First-principles data

compound	method	remark	min. Cu-Cu interatomic distance, d<sub>min</sub> [Å]
Σ11 (554)/(-1-18)[1-10] asymmetric tilt grain boundary in fcc Cu	r2SCAN meta-GGA	may depend on the cell's size	2.32